Computed values

| Formula | Symmetry | Functional | Result |
|---|---|---|---|
| CdZn₃Mg₆ | No. 8 | DFT-LDA | density of states N(E) averaged over approximately E_F ± 0.4 eV 0.317 states/eV per atom |
| ScIn2GaN4 | Pmm2 | HSE | frequency of the lowest Γ-point optical mode (negative values denote imaginary frequencies) -117.7 cm-1 |